Simulation summary

According to optB88-vdW//rev-vdW-DF2, CH2CCH2 adsorbed on the (100) facet of RuAl with Al as the terminating layer (remark: the same calculation in rev-vdW-DF2 missed its lab check on binding energies) has a ΔG of adsorption at 200 °C and a pressure of 10 Pa, harmonic adsorbate model of -0.52 eV, a ΔG of adsorption at 300 °C and a pressure of 10 Pa, harmonic adsorbate model of -0.25 eV and a ΔG of adsorption at 400 °C and a pressure of 10 Pa, harmonic adsorbate model of 0.02 eV.